First-principles data

With SCAN, we obtain for orthorhombic ScYS3 [Cmcm, No. 63] (remark: doubtful: it includes the strain energy of another functional's geometry) a formation energy of -2.4 eV atom⁻¹.
Calculations on a neutral O vacancy (site 2 of 3) in RbSO2H [C2/m] (40-atom cell, from the pure elements) with BEEF-vdW (remark: doubtful: it includes the strain energy of another functional's geometry) yield a formation energy E_f of 2.6 eV.
With MVS, we obtain for the orthorhombic Sn4Ru (110) surface [Ccce, No. 68] (d_slab = 10.9 Å) a density of states N(E) averaged over approximately EF ± 0.2 eV of 0.453 states/eV per atom.
Calculations on the monoclinic Zn2MgTe3 (010) surface [Cc, No. 9] (d_slab = 19.8 Å) with LDA (remark: doubtful: it includes the strain energy of another functional's geometry) yield a surface formation energy of 0.4 J/m2.